Simulation summary

## monoclinic ZrO2 in P21/c, Cd on Zr's site, charge 0, atom: Cd with 6 O at 2.15 to 2.43 Å, part of the defect
PBEsol ΔSCF on r²SCAN geometries results
remark: such values missed their lab check, which had only other elements
Cd 3d binding energy minus that of cadmium substituting for zirconium in charge state -2: 0.59 eV

## Si, point defect Cdᵢ, charge +2, atom: Cd with 10 Si at 2.53 to 2.82 Å, part of the defect
r²SCAN ΔSCF results
remark: such values missed their lab check, which had only other elements; one k-point can split like atoms by about 0.3 eV; less sure, as charge may have moved towards the hole
Cd 3d binding energy minus that of cadmium substituting for silicon in charge state -2: 3.27 eV
final-state component of the Cd 3d CLS (vs. Cd_Si with q = -2): 0.19 eV